Simulation summary

Formula & Symmetry & Method & Calculated layer band gap [eV] \\
\hline
Ti$_{3}$SIBr$_{6}$ & P3m1 & HSE06 & 2.13 \\